Computed values

[r²SCAN] Ge, (Si_Ge–Hᵢ) defect complex, in its lowest form at each charge: V_rel (q = -1, EF = VBM) = 0.4 Å3, defect relaxation volume in charge state -1 at EF = E_CBM = -7.0 Å3, dE_f/dε_∥ ((001) biaxial strain, tension positive, charge state -1, EF = E_VBM) = -3 meV/%, dE_f/dε for uniaxial stress ∥ [110] (ε > 0 in tension, q = -1, EF = E_VBM, min. over orientations) = -7 meV/%, upper limit over orientations of the formation energy vs. tensile strain slope, uniaxial stress along [110], charge -1, Fermi energy at the valence band edge = 5 meV/%
[DD-r2SCAN] 3C-SiC (F-43m), P on Si's site next to a vacancy of Si, in its lowest form at each charge (remark: the spin is unsure; not checked against measurements): V_rel (q = 0) = -0.2 Å3, lowest (most negative or least positive) strain derivative of the formation energy among defect orientations, (001) biaxial tension, q = 0 = -16 meV/%, max. slope of formation energy vs. (001) biaxial tensile strain across orientational variants of the defect, charge 0 = 13 meV/%, dE_f/dε for uniaxial stress ∥ [110] (ε > 0 in tension, q = 0, min. over orientations) = -19 meV/%, rate of change of the formation energy with uniaxial-stress tensile strain along [110], q = 0, highest value over orientations = 8 meV/%
[HSE06] GaN, (B_Ga–Mn_Ga) defect complex, in its lowest form at each charge (remark: not checked against measurements): V_rel (q = 0) = -12.4 Å3, rate of change of formation energy with (001) in-plane biaxial tensile strain at charge 0 = 219 meV/%, dE_f/dε for uniaxial stress ∥ [100] (ε > 0 in tension, q = 0, min. over orientations) = 30 meV/%, rate of change of the formation energy with uniaxial-stress tensile strain along [100], q = 0, highest value over orientations = 100 meV/%
[RPBE] rock-salt TaC (Fm-3m), Ni on Ta's site next to a vacancy of Ta, in the lowest form on its migration path (remark: a rival form or path lies close; not checked against measurements): relaxation volume = -3.0 Å3